Simulation summary

TeSe2 [No. 4] by r2SCAN+rVV10 => average electron effective mass 0.49 m0
Ca2Au2In3Al [No. 8] by r²SCAN => intensity reflection coefficient at 450 nm 62 %, intensity reflection coefficient at 550 nm 56 %, intensity reflection coefficient at 633 nm 56 %, intensity reflection coefficient at 650 nm 56 %